First-principles data

## La4InTe3 [I4/mmm], gallium-on-indium substitution, 1 out of 4
r²SCAN results
substitutional energy: -0.14 eV